First-principles data

AgZnCrF<sub>6</sub> (space group No. 163), at a temperature of 300 K / r2SCAN+U / frequency ω at which the normalized cumulative κ<sub>L</sub> reaches 50% 48 1/cm / frequency ω at which the normalized cumulative κ<sub>L</sub> reaches 90% 204 1/cm
K2NaInAs2 (space group Ibam), at 300 K / r2SCAN+rVV10 / frequency ω at which the normalized cumulative κ<sub>L</sub> reaches 50% 38 1/cm / frequency ω at which the normalized cumulative κ<sub>L</sub> reaches 90% 105 1/cm